Relaxed structures from a DFT study of these cases:
- an N dangling bond (backed by three Ga) with added F near the interface of Al2O3 on Al0.25Ga0.75N(0001)
- an N dangling bond (backed by three Ga) near the interface of Al2O3 on Al0.25Ga0.75N(0001)

They can include metastable forms and reference structures, such as a clean host or a free molecule. Learned potentials proposed many of the starting structures, and made any amorphous part.

A periodic cell (Al71FGa56H3N75O79), relaxed in HSE06:
285
Lattice="11.4785 0 0 -0.4415 11.47 0 -0.3357 -0.4538 23.5157" pbc="T T T"
N 3.485 0.887 0.018
N 5.567 3.181 0.054
N 2.522 3.998 0.124
N 10.942 4.797 0.123
N 7.835 5.497 0.077
N 0.797 10.094 0.066
N 8.72 2.401 0.155
N 4.703 6.293 0.212
N 6.913 8.594 0.192
N 6.534 0.165 0.323
N 0.36 1.689 0.328
N 1.728 7.079 0.287
N 10.033 7.849 0.328
N 3.94 9.332 0.258
N 9.114 10.927 0.326
Al 5.172 1.458 0.729
Ga 7.337 3.721 0.688
Ga 2.225 2.191 0.762
Ga 10.438 3.038 0.784
Ga 4.315 4.469 0.772
Ga 1.215 5.253 0.811
Ga 9.56 6.009 0.812
Ga 6.531 6.766 0.784
Ga 2.561 10.626 0.763
Ga 10.945 11.299 0.84
Al 8.281 0.721 0.884
Al 3.48 7.576 0.852
Ga 0.35 8.35 0.853
Ga 8.656 9.096 0.899
Al 5.658 9.837 0.864
N 5.163 1.393 2.677
N 2.152 2.172 2.727
N 10.505 2.973 2.728
N 7.391 3.726 2.692
N 4.306 4.493 2.733
N 6.515 6.8 2.741
N 3.39 7.562 2.739
N 2.544 10.671 2.726
N 8.236 0.684 2.764
N 1.232 5.303 2.764
N 9.605 6.016 2.768
N 0.386 8.309 2.796
N 8.717 9.093 2.817
N 5.653 9.892 2.751
N 10.94 11.368 2.774
Al 6.496 0.183 3.34
Al 3.441 0.928 3.349
Ga 5.63 3.195 3.321
Ga 3.862 9.367 3.35
Ga 0.359 1.699 3.37
Ga 8.722 2.475 3.365
Ga 2.544 3.983 3.359
Ga 10.943 4.754 3.392
Ga 7.824 5.503 3.36
Ga 4.746 6.286 3.355
Al 1.675 7.046 3.378
Ga 10.061 7.809 3.385
Ga 6.945 8.579 3.407
Ga 0.807 10.112 3.409
Ga 9.151 10.889 3.404
N 6.518 0.179 5.242
N 3.401 0.896 5.263
N 0.308 1.722 5.323
N 8.777 2.476 5.321
N 5.64 3.214 5.281
N 2.539 3.978 5.307
N 10.923 4.708 5.348
N 7.806 5.544 5.314
N 4.79 6.315 5.313
N 1.66 7.036 5.277
N 10.03 7.839 5.336
N 3.835 9.388 5.301
N 6.984 8.563 5.358
N 0.822 10.126 5.351
N 9.167 10.839 5.353
Ga 8.28 0.68 5.931
Ga 5.173 1.43 5.904
Ga 7.409 3.735 5.92
Ga 4.317 4.507 5.894
Ga 9.599 6.028 5.925
Al 6.526 6.806 5.911
Ga 3.425 7.582 5.917
Ga 0.343 8.326 5.941
Al 8.73 9.085 5.935
Ga 5.628 9.869 5.914
Al 2.549 10.631 5.93
Ga 11.385 -0.082 5.968
Ga 2.094 2.193 5.951
Al 10.499 2.959 5.952
Ga 1.219 5.255 5.956
N 4.269 4.496 7.834
N 6.532 6.808 7.798
N 8.752 9.099 7.83
N 2.566 10.608 7.829
N -0.059 -0.05 7.923
N 8.283 0.706 7.887
N 5.159 1.446 7.854
N 2.057 2.228 7.926
N 10.497 2.906 7.861
N 7.436 3.702 7.872
N 1.25 5.227 7.93
N 9.616 6.013 7.865
N 3.431 7.623 7.869
N 0.347 8.316 7.888
N 5.584 9.877 7.861
Ga 5.626 3.236 8.441
Ga 4.757 6.299 8.415
Ga 6.96 8.619 8.439
Ga 6.5 0.193 8.503
Ga 3.395 0.922 8.511
Al 0.329 1.69 8.546
Al 8.748 2.45 8.461
Al 2.572 3.971 8.481
Ga 10.905 4.72 8.507
Ga 7.84 5.524 8.469
Ga 1.679 7.054 8.509
Ga 10.057 7.794 8.507
Al 3.856 9.379 8.469
Ga 0.808 10.095 8.538
Ga 9.194 10.887 8.502
N 8.777 2.472 10.343
N 4.77 6.279 10.333
N 5.604 3.271 10.375
N 2.653 3.981 10.39
N 7.811 5.538 10.416
N 6.939 8.7 10.372
N 3.855 9.415 10.364
N 9.215 10.885 10.448
N 6.461 0.207 10.463
N 3.368 0.892 10.479
N 0.304 1.683 10.495
N 10.876 4.7 10.476
N 1.695 7.029 10.481
N 10.062 7.761 10.453
N 0.851 10.044 10.501
Ga 7.405 3.717 10.917
Ga 1.235 5.201 10.89
Ga 5.124 1.514 11.026
Al 10.458 2.934 11.042
Al 4.385 4.562 10.985
Ga 6.504 6.868 10.959
Ga 3.497 7.599 10.97
Ga 8.748 9.108 11
Al 5.594 9.909 10.987
Ga 8.282 0.69 11.056
Ga 2.085 2.231 11.067
Ga 0.341 8.255 11.145
Al 2.554 10.601 11.108
Ga -0.058 -0.184 11.184
Ga 9.538 6.012 11.172
H 8.319 0.72 12.595
O 7.337 3.365 12.748
O 4.742 4.761 12.749
O 1.158 4.989 12.718
O 6.607 7.351 12.721
O 5.334 9.91 12.726
O 4.74 2.02 12.843
O 3.886 7.481 12.77
O 9.076 8.958 12.82
O 10.407 2.976 12.867
O 2.593 10.783 12.903
O 1.88 2.428 12.988
O 9.007 6.112 13.005
O 0.24 7.87 13.045
O -0.237 10.725 12.987
Al 5.694 3.38 13.625
Al 8.165 7.647 13.556
Al 8.758 2.848 13.748
Al 0.513 3.563 13.666
Al 5.33 8.297 13.691
Al 4.002 6.041 13.793
Al 0.84 6.369 13.784
Al 4.166 10.738 13.833
Al 10.582 9.191 13.945
Al 3.329 2.157 13.982
Al 1.145 11.146 14.186
O 8.702 1.278 14.622
O -0.363 5.35 14.592
O 2.418 6.166 14.641
O 6.974 8.563 14.748
O 5.556 0.399 14.812
O 4.157 3.524 14.84
Al 9.336 5.705 14.794
O 5.112 6.782 14.91
O 4.252 9.308 14.863
O 3.115 0.676 14.985
O 9.027 3.955 15.046
O 9.6 7.602 14.984
O 0.454 0.794 15.065
O 6.7 2.908 15.08
O 0.751 9.639 15.116
O 9.487 10.195 15.112
Al 10.18 0.447 15.26
Al 7.056 1.081 15.433
O 0.85 3.35 15.398
O 7.526 5.852 15.528
Al 8.018 9.54 15.834
Al 6.518 7.24 16.003
Al 7.506 4.137 16.177
Al -0.113 4.742 16.326
Al 4.529 0.747 16.352
Al 2.366 6.344 16.412
O 7.281 11.007 16.4
Al 0.562 1.928 16.557
Al 4.357 3.855 16.582
Al 4.036 9.027 16.551
O 2.525 8.094 16.719
O 10.325 1.291 16.776
O 9.752 5.693 16.811
Al 0.993 9.093 16.764
O 0.747 6.148 16.852
Al 9.647 7.473 16.907
O 6.162 1.328 17.032
O 7.989 8.171 16.971
O 3.826 2.259 17.125
O 5.934 4.413 17.224
O 5.314 7.945 17.22
O 3.273 5.107 17.282
O 10.807 8.777 17.296
O 3.962 10.655 17.296
O -0.195 3.415 17.552
O 8.495 3.707 17.661
Al 7.175 0.279 17.925
Al 9.621 2.391 17.948
O 1.526 1.315 17.992
O 1.563 9.79 18.348
O 8.498 1.108 18.628
Al 9.073 5.25 18.551
Al 3.254 2.227 18.796
O 9.72 7.122 18.855
Al 5.062 7.585 18.941
Al 5.882 4.548 19.042
Al 10.28 9.215 18.969
Al 1.528 -0.103 19.093
O 5.909 10.705 19.088
O 2.104 3.587 19.203
Al 2.924 5.215 19.244
O 8.682 10.013 19.208
Al 4.091 10.568 19.214
O -0.636 10.93 19.188
Al 0.27 3.385 19.34
O 4.643 5.922 19.296
O 3.737 8.732 19.266
O 1.677 6.557 19.353
O 3.417 0.528 19.465
O 10.554 2.074 19.485
O 4.776 3.202 19.526
O 10.624 4.854 19.481
Al 1.94 8.361 19.529
Al 9.841 0.4 19.565
O 7.519 5.119 19.572
Al -0.195 6.575 19.692
Al 7.11 9.602 19.731
O 6.482 8.015 19.812
O 0.113 8.428 19.955
O 1.196 11.054 20.971
O 6.694 2.021 21.231
O 0.554 3.616 21.195
O 3.047 5.032 21.174
O 3.988 10.522 21.196
O 9.194 0.51 21.253
O 3.394 2.2 21.431
Al 5.203 2.865 21.405
O 5.781 4.683 21.43
O 2.043 8.55 21.356
Al 3.182 0.368 21.534
O 8.922 3.77 21.482
Al 7.577 5.042 21.51
O 10.792 6.292 21.456
O 7.232 9.658 21.503
O 8.003 6.837 21.612
O 4.814 7.554 21.607
O 10.017 9.198 21.627
Al 0.474 9.506 21.621
Al 10.577 4.474 21.718
Al 8.315 2.038 21.767
Al 2.228 3.555 21.75
Al 6.611 7.986 21.757
Al 4.458 5.812 21.858
Al 3.659 8.916 21.903
Al 9.611 7.464 22.015
Al 8.738 10.398 22.018
F 0.045 1.206 22.402
H 6.224 -0.311 22.814
H 1.366 6.651 22.783

A periodic cell (Al71FGa56H3N75O79, charge -1, net moment 1 μB), relaxed in HSE06:
285
Lattice="11.4785 0 0 -0.4415 11.47 0 -0.3357 -0.4538 23.5157" pbc="T T T"
N 3.495 0.888 0.037
N 5.623 3.185 0.095
N 2.554 3.983 0.11
N 7.858 5.504 0.103
N 0.801 10.073 0.066
N 8.747 2.409 0.181
N 10.96 4.805 0.164
N 4.71 6.29 0.222
N 6.909 8.596 0.205
N 6.543 0.167 0.331
N 1.737 7.072 0.293
N 10.033 7.848 0.345
N 3.94 9.333 0.261
N 9.112 10.918 0.335
N 0.351 1.679 0.465
Al 5.177 1.46 0.724
Ga 2.203 2.181 0.712
Ga 7.37 3.728 0.717
Ga 10.472 3.027 0.791
Ga 4.325 4.456 0.76
Ga 1.26 5.235 0.798
Ga 9.573 6.011 0.84
Ga 6.534 6.762 0.786
Ga 2.564 10.631 0.756
Ga 10.952 11.3 0.816
Al 8.29 0.724 0.888
Al 3.487 7.576 0.851
Ga 0.357 8.34 0.858
Ga 8.653 9.096 0.908
Al 5.654 9.842 0.864
N 5.17 1.391 2.685
N 2.159 2.17 2.729
N 10.509 2.978 2.75
N 7.404 3.728 2.719
N 4.314 4.49 2.736
N 3.396 7.561 2.744
N 2.545 10.666 2.729
N 8.24 0.684 2.772
N 1.245 5.298 2.766
N 9.612 6.018 2.793
N 6.519 6.798 2.75
N 0.39 8.301 2.805
N 8.716 9.09 2.828
N 5.654 9.892 2.757
N 10.941 11.353 2.775
Al 6.498 0.184 3.341
Al 3.442 0.928 3.34
Ga 5.635 3.192 3.318
Ga 3.862 9.366 3.348
Ga 0.369 1.692 3.353
Ga 8.73 2.474 3.374
Ga 2.552 3.972 3.352
Ga 10.957 4.754 3.394
Ga 7.828 5.506 3.372
Ga 4.748 6.28 3.353
Al 1.681 7.039 3.377
Ga 10.065 7.811 3.392
Ga 6.943 8.578 3.409
Ga 0.81 10.108 3.405
Ga 9.155 10.887 3.403
N 6.517 0.176 5.247
N 3.402 0.892 5.264
N 0.308 1.717 5.321
N 8.777 2.473 5.333
N 5.639 3.212 5.286
N 2.54 3.975 5.31
N 7.806 5.544 5.328
N 4.789 6.313 5.318
N 1.661 7.032 5.281
N 10.03 7.838 5.345
N 3.835 9.384 5.304
N 10.925 4.707 5.357
N 6.982 8.56 5.364
N 0.822 10.122 5.353
N 9.165 10.836 5.358
Ga 8.279 0.677 5.932
Ga 5.171 1.428 5.902
Ga 2.092 2.188 5.945
Ga 7.407 3.732 5.922
Ga 4.316 4.504 5.893
Ga 9.6 6.025 5.928
Al 6.523 6.805 5.916
Ga 3.425 7.58 5.917
Ga 0.344 8.324 5.94
Al 8.727 9.083 5.936
Ga 5.626 9.867 5.915
Al 2.548 10.629 5.927
Ga 11.385 -0.084 5.963
Al 10.502 2.955 5.95
Ga 1.221 5.251 5.957
N 4.263 4.494 7.837
N 6.524 6.806 7.805
N 8.744 9.095 7.833
N 2.562 10.604 7.828
N -0.063 -0.055 7.922
N 8.276 0.703 7.891
N 5.153 1.444 7.856
N 2.052 2.225 7.926
N 10.492 2.902 7.863
N 7.428 3.7 7.877
N 1.245 5.224 7.933
N 9.611 6.01 7.87
N 3.427 7.621 7.873
N 0.342 8.312 7.889
N 5.578 9.875 7.865
Ga 5.617 3.233 8.443
Ga 4.75 6.296 8.42
Ga 6.952 8.618 8.444
Ga 6.492 0.19 8.505
Ga 3.388 0.919 8.511
Al 0.324 1.686 8.544
Al 8.741 2.448 8.459
Al 2.565 3.967 8.481
Ga 10.9 4.716 8.507
Ga 7.833 5.522 8.471
Ga 1.673 7.052 8.511
Ga 10.052 7.791 8.509
Al 3.85 9.377 8.472
Ga 0.804 10.091 8.536
Ga 9.188 10.882 8.499
N 8.763 2.47 10.341
N 4.758 6.275 10.341
N 5.589 3.268 10.378
N 2.642 3.977 10.391
N 7.799 5.536 10.419
N 6.925 8.7 10.377
N 3.845 9.413 10.368
N 9.205 10.878 10.442
N 6.449 0.206 10.466
N 3.356 0.888 10.479
N 0.292 1.677 10.493
N 10.865 4.697 10.476
N 1.686 7.027 10.482
N 10.054 7.758 10.453
N 0.844 10.038 10.497
Ga 7.39 3.714 10.917
Ga 1.224 5.198 10.891
Ga 5.11 1.512 11.033
Al 10.445 2.929 11.039
Al 4.37 4.558 10.993
Ga 6.493 6.867 10.965
Ga 3.485 7.597 10.974
Ga 8.737 9.104 11.002
Al 5.581 9.91 10.998
Ga 8.274 0.685 11.051
Ga 2.073 2.227 11.068
Al 2.542 10.599 11.113
Ga -0.07 -0.193 11.178
Ga 9.529 6.01 11.175
Ga 0.331 8.252 11.153
H 8.32 0.702 12.587
O 7.304 3.354 12.744
O 1.149 4.983 12.715
O 6.584 7.353 12.726
O 5.308 9.923 12.737
O 4.712 2.014 12.848
O 4.717 4.755 12.762
O 3.867 7.487 12.775
O 9.053 8.948 12.818
O 10.38 2.972 12.86
O 2.57 10.785 12.907
O 1.861 2.424 12.98
O 8.989 6.11 13.001
O 0.228 7.853 13.044
O -0.255 10.69 12.966
Al 5.663 3.37 13.637
Al 8.143 7.641 13.564
Al 8.727 2.843 13.74
Al 0.487 3.558 13.662
Al 5.31 8.308 13.704
Al 3.988 6.047 13.798
Al 0.832 6.357 13.793
Al 4.134 10.747 13.854
Al 3.296 2.147 13.993
Al 10.557 9.176 13.954
Al 1.102 11.143 14.183
O 8.639 1.267 14.592
O -0.379 5.329 14.577
O 2.411 6.148 14.646
O 6.951 8.572 14.748
O 5.51 0.413 14.841
Al 9.328 5.704 14.791
O 4.131 3.497 14.862
O 5.095 6.789 14.914
O 4.238 9.316 14.88
O 3.07 0.673 14.996
O 0.382 0.803 14.995
O 9.001 3.954 15.031
O 9.596 7.608 14.969
O 6.675 2.913 15.083
O 0.715 9.633 15.108
O 9.447 10.199 15.1
Al 10.122 0.454 15.234
O 0.836 3.34 15.383
Al 7.018 1.088 15.451
O 7.517 5.868 15.497
Al 7.986 9.552 15.841
Al 6.5 7.244 16.008
Al 7.492 4.151 16.159
Al -0.115 4.732 16.322
Al 4.483 0.755 16.397
Al 2.358 6.339 16.423
O 7.254 11.016 16.418
Al 0.525 1.897 16.523
Al 4.329 3.847 16.604
Al 4.018 9.038 16.575
O 10.25 1.34 16.72
O 2.517 8.089 16.695
O 9.734 5.7 16.779
O 0.723 6.167 16.811
Al 0.972 9.081 16.756
Al 9.635 7.481 16.895
O 7.969 8.167 16.957
O 6.146 1.341 17.052
O 3.816 2.263 17.199
O 5.922 4.464 17.183
O 5.301 7.95 17.23
O 3.241 5.092 17.304
O 10.779 8.791 17.28
O 3.943 10.66 17.326
O -0.176 3.409 17.549
O 8.477 3.719 17.649
O 1.422 1.151 17.834
Al 7.164 0.298 17.951
Al 9.617 2.409 17.952
O 1.546 9.743 18.331
Al 9.066 5.271 18.523
O 8.503 1.112 18.652
O 9.696 7.148 18.827
Al 1.504 -0.13 19.036
Al 3.471 2.279 18.951
Al 5.923 4.602 18.999
Al 5.043 7.596 18.956
Al 10.251 9.204 18.968
O 5.88 10.737 19.117
O 8.653 10.016 19.23
O -0.664 10.91 19.181
O 2.153 3.499 19.257
Al 2.913 5.195 19.297
O 4.645 5.924 19.296
O 1.662 6.532 19.338
O 3.716 8.731 19.277
Al 4.05 10.581 19.274
Al 0.268 3.419 19.355
O 10.611 4.89 19.391
O 3.355 0.551 19.457
O 10.557 2.097 19.489
O 4.937 3.222 19.492
Al 1.921 8.346 19.539
Al 9.86 0.416 19.581
O 7.535 5.156 19.564
Al -0.219 6.568 19.68
O 6.459 8.043 19.827
Al 7.08 9.632 19.756
O 0.093 8.4 19.948
O 1.219 10.857 20.89
O 6.804 2.029 21.241
O 0.549 3.827 21.151
O 3.068 4.958 21.172
O 3.92 10.533 21.195
O 9.31 0.533 21.308
O 3.681 2.224 21.388
O 10.74 6.311 21.442
O 2.032 8.425 21.381
Al 3.029 0.46 21.539
Al 5.336 2.882 21.459
O 8.955 3.809 21.502
O 5.816 4.703 21.47
Al 7.594 5.063 21.52
O 7.22 9.685 21.524
O 7.977 6.858 21.625
O 4.798 7.548 21.617
O 10.005 9.182 21.636
Al 0.475 9.422 21.614
F 1.485 1.649 21.681
Al 2.215 3.37 21.693
Al 8.402 2.062 21.799
Al 10.584 4.528 21.786
Al 6.585 8.002 21.769
Al 4.443 5.791 21.863
Al 3.628 8.919 21.896
Al 9.581 7.473 22.033
Al 8.749 10.398 22.025
H 6.228 -0.31 22.822
H 1.393 6.65 22.789

A periodic cell (Al71FGa56H3N75O79, charge -2), relaxed in HSE06:
285
Lattice="11.4785 0 0 -0.4415 11.47 0 -0.3357 -0.4538 23.5157" pbc="T T T"
N 3.48 0.899 0.015
N 5.629 3.19 0.099
N 2.551 3.969 0.089
N 7.863 5.504 0.115
N 0.799 10.069 0.074
N 8.746 2.409 0.202
N 10.962 4.8 0.192
N 4.707 6.288 0.233
N 6.909 8.596 0.215
N 6.533 0.17 0.341
N 1.735 7.071 0.307
N 3.94 9.335 0.27
N 0.335 1.672 0.355
N 10.032 7.844 0.357
N 9.106 10.916 0.355
Al 5.157 1.464 0.719
Ga 2.1 2.154 0.683
Ga 7.384 3.722 0.731
Ga 2.553 10.644 0.748
Ga 10.539 2.952 0.784
Ga 4.309 4.444 0.757
Ga 1.264 5.223 0.799
Ga 6.536 6.76 0.794
Ga 10.969 11.393 0.799
Al 8.289 0.726 0.898
Ga 9.583 6 0.855
Al 3.483 7.577 0.857
Ga 0.356 8.351 0.868
Ga 8.66 9.104 0.918
Al 5.653 9.845 0.871
N 5.168 1.391 2.686
N 2.171 2.175 2.743
N 7.397 3.731 2.733
N 4.311 4.491 2.738
N 2.544 10.669 2.73
N 8.236 0.684 2.785
N 10.493 2.989 2.776
N 1.248 5.295 2.773
N 9.609 6.021 2.809
N 6.516 6.798 2.759
N 3.395 7.562 2.752
N 0.39 8.296 2.816
N 8.711 9.086 2.841
N 5.651 9.892 2.765
N 10.934 11.336 2.795
Al 6.496 0.187 3.342
Al 3.435 0.935 3.338
Ga 0.366 1.69 3.298
Ga 5.629 3.192 3.317
Ga 3.856 9.371 3.346
Ga 8.734 2.478 3.376
Ga 2.549 3.962 3.352
Ga 10.954 4.747 3.394
Ga 7.827 5.506 3.377
Ga 4.745 6.277 3.352
Al 1.679 7.034 3.378
Ga 10.064 7.813 3.396
Ga 6.941 8.578 3.412
Ga 0.802 10.112 3.403
Ga 9.16 10.887 3.403
N 6.513 0.176 5.253
N 3.403 0.889 5.271
N 0.306 1.716 5.312
N 8.77 2.472 5.345
N 5.636 3.212 5.292
N 2.54 3.977 5.319
N 7.803 5.545 5.338
N 4.788 6.312 5.323
N 1.661 7.032 5.287
N 3.834 9.383 5.309
N 10.925 4.712 5.368
N 10.028 7.839 5.354
N 6.979 8.56 5.372
N 0.824 10.119 5.361
N 9.159 10.835 5.368
Ga 11.385 -0.079 5.949
Ga 8.277 0.676 5.93
Ga 5.167 1.427 5.901
Ga 2.084 2.185 5.931
Al 10.504 2.951 5.938
Ga 7.404 3.731 5.923
Ga 4.312 4.503 5.894
Ga 9.6 6.025 5.928
Al 6.521 6.805 5.918
Ga 3.424 7.579 5.916
Ga 0.344 8.325 5.939
Al 8.725 9.084 5.938
Ga 5.623 9.867 5.914
Al 2.546 10.628 5.927
Ga 1.22 5.25 5.956
N 4.263 4.495 7.842
N 6.522 6.807 7.811
N 8.742 9.093 7.838
N 2.562 10.604 7.833
N -0.064 -0.056 7.921
N 8.274 0.702 7.896
N 5.152 1.444 7.86
N 2.05 2.224 7.926
N 10.491 2.902 7.863
N 7.425 3.7 7.883
N 1.245 5.225 7.94
N 9.609 6.01 7.875
N 3.426 7.621 7.878
N 0.341 8.31 7.893
N 5.576 9.875 7.869
Ga 5.616 3.233 8.443
Ga 4.748 6.295 8.421
Ga 6.95 8.618 8.444
Ga 6.49 0.191 8.505
Ga 3.386 0.92 8.508
Al 0.323 1.685 8.537
Al 8.74 2.448 8.455
Al 2.564 3.965 8.478
Ga 10.899 4.714 8.503
Ga 7.832 5.522 8.471
Ga 1.672 7.051 8.51
Ga 10.051 7.791 8.508
Al 3.85 9.377 8.472
Ga 0.802 10.091 8.531
Ga 9.189 10.883 8.494
N 8.762 2.471 10.34
N 4.758 6.274 10.345
N 5.587 3.268 10.382
N 2.642 3.976 10.391
N 7.798 5.536 10.422
N 6.924 8.7 10.38
N 3.846 9.413 10.371
N 9.205 10.877 10.44
N 6.447 0.206 10.468
N 3.355 0.888 10.48
N 0.291 1.676 10.492
N 10.864 4.696 10.477
N 1.686 7.027 10.484
N 10.054 7.757 10.456
N 0.845 10.037 10.496
Ga 7.388 3.714 10.916
Ga 1.224 5.197 10.888
Ga 8.274 0.685 11.047
Ga 5.108 1.511 11.033
Al 10.444 2.928 11.037
Al 4.368 4.556 10.996
Ga 6.493 6.867 10.966
Ga 3.485 7.598 10.975
Ga 8.737 9.103 11.002
Al 5.58 9.912 11.001
Ga 2.071 2.226 11.066
Al 2.542 10.599 11.114
Ga -0.07 -0.195 11.175
Ga 9.529 6.009 11.175
Ga 0.332 8.253 11.154
H 8.322 0.7 12.583
O 7.3 3.352 12.744
O 1.152 4.983 12.713
O 6.585 7.353 12.728
O 5.308 9.928 12.74
O 4.713 4.752 12.768
O 3.872 7.492 12.776
O 9.053 8.945 12.818
O 4.708 2.012 12.85
O 10.377 2.971 12.857
O 2.57 10.784 12.909
O 1.861 2.425 12.978
O 8.992 6.109 13.002
O 0.232 7.849 13.046
O -0.255 10.681 12.962
Al 5.659 3.365 13.643
Al 8.145 7.638 13.567
Al 8.723 2.842 13.739
Al 0.485 3.561 13.661
Al 5.315 8.312 13.708
Al 3.993 6.053 13.797
Al 0.835 6.353 13.795
Al 4.133 10.751 13.861
Al 3.291 2.146 13.998
Al 10.557 9.171 13.957
Al 1.098 11.142 14.183
O 8.631 1.263 14.584
O -0.376 5.317 14.569
O 2.417 6.148 14.641
O 6.955 8.574 14.747
O 5.503 0.42 14.848
Al 9.334 5.703 14.796
O 4.135 3.484 14.875
O 5.099 6.792 14.913
O 4.243 9.319 14.884
O 3.064 0.673 14.999
O 0.374 0.807 14.977
O 9.001 3.953 15.027
O 9.606 7.61 14.966
O 6.679 2.913 15.083
O 0.712 9.634 15.108
O 9.445 10.2 15.098
Al 10.118 0.457 15.227
O 0.847 3.338 15.377
Al 7.015 1.087 15.455
O 7.52 5.87 15.489
Al 7.989 9.551 15.844
Al 6.505 7.244 16.009
Al 7.496 4.153 16.158
Al -0.104 4.729 16.323
Al 4.478 0.762 16.415
Al 2.365 6.346 16.42
O 7.251 11.014 16.415
Al 0.527 1.892 16.517
Al 4.33 3.842 16.621
Al 4.021 9.042 16.581
O 10.245 1.354 16.703
O 2.52 8.096 16.684
O 9.741 5.7 16.767
O 0.725 6.178 16.785
Al 0.973 9.085 16.761
Al 9.644 7.482 16.902
O 7.973 8.159 16.95
O 6.151 1.341 17.056
O 3.819 2.263 17.233
O 5.929 4.472 17.178
O 5.307 7.954 17.229
O 3.242 5.098 17.299
O 10.778 8.8 17.283
O 3.947 10.662 17.329
O -0.155 3.403 17.546
O 8.486 3.723 17.645
O 1.409 1.107 17.802
Al 7.171 0.297 17.954
Al 9.626 2.411 17.952
O 1.545 9.738 18.333
Al 9.077 5.275 18.524
O 8.514 1.113 18.641
O 9.699 7.146 18.82
Al 1.506 -0.131 19.043
Al 3.522 2.293 19.011
Al 5.942 4.617 18.999
Al 5.05 7.603 18.96
Al 10.254 9.208 18.979
O 5.886 10.74 19.12
O 8.651 10.012 19.206
O -0.663 10.912 19.202
O 2.173 3.503 19.263
Al 2.922 5.205 19.299
O 4.657 5.931 19.283
O 1.666 6.537 19.328
O 3.716 8.731 19.267
Al 4.057 10.579 19.284
Al 0.277 3.425 19.365
O 10.631 4.898 19.358
O 3.365 0.55 19.456
O 10.562 2.104 19.485
O 4.98 3.237 19.489
Al 9.862 0.424 19.592
O 7.551 5.164 19.565
Al 1.92 8.35 19.551
Al -0.217 6.566 19.69
O 6.463 8.051 19.83
Al 7.089 9.639 19.769
O 0.093 8.393 19.954
O 1.243 10.826 20.883
O 0.555 3.86 21.148
O 6.832 2.051 21.25
O 3.082 4.97 21.165
O 3.933 10.525 21.191
O 9.287 0.526 21.298
O 3.726 2.236 21.367
O 10.728 6.304 21.443
O 2.039 8.409 21.388
Al 3.03 0.468 21.523
F 1.538 1.669 21.451
Al 5.369 2.893 21.506
O 8.971 3.815 21.511
O 5.828 4.718 21.482
Al 7.608 5.065 21.538
O 7.235 9.684 21.533
O 7.978 6.861 21.632
O 4.803 7.551 21.619
O 10.004 9.181 21.637
Al 0.479 9.423 21.639
Al 2.225 3.374 21.669
Al 8.424 2.063 21.831
Al 10.596 4.522 21.835
Al 6.59 8.007 21.781
Al 4.449 5.796 21.878
Al 3.629 8.919 21.909
Al 9.582 7.474 22.047
Al 8.761 10.407 22.052
H 6.228 -0.309 22.832
H 1.392 6.652 22.802
